Calculated properties

Calculations on an O atom (bonded to 2 Ga and 1 Zn; 3.38 Å from the defect) at interstitial H (charge -1; as H on metal; nearest metals In at 1.7 Å, Ga at 3.1 Å, Ga at 3.5 Å, Zn at 3.7 Å and Ga at 3.7 Å) in low-density a-InGaZnO4 (ρ = 5.24 g/cm³) with LAK on r²SCAN geometries (remark: such values missed their lab check; a learned potential made the glass; usually not the lowest form at this charge) yield an electric quadrupole coupling constant C_Q of the O-17 nucleus of 4.24 MHz.
With HSE, we obtain for Al on Si's site next to As on Si's site in alpha-quartz SiO2 (space group P3221) (charge -1, spin 1/2, about C1 symmetry, nucleus: O with 1 Si at 1.61 Å and 1 As at 1.84 Å, 1.84 Å from the atom with the most spin) (remark: this charge is never the stable one) a smallest-magnitude principal value of the ¹⁷O hyperfine tensor of -98.2 MHz, an intermediate-magnitude principal value of the ¹⁷O hyperfine tensor of -98.6 MHz, a ¹⁷O A-tensor eigenvalue of largest magnitude of -209 MHz and a core-polarization contribution to the ¹⁷O isotropic hyperfine coupling constant of 28.9 MHz.